Simulation summary

With r²SCAN, we obtain for Mn3B4 (Immm) a ΔE = E(FM) − E(lowest order, noncollinear included) of 0.0 meV per magnetic atom.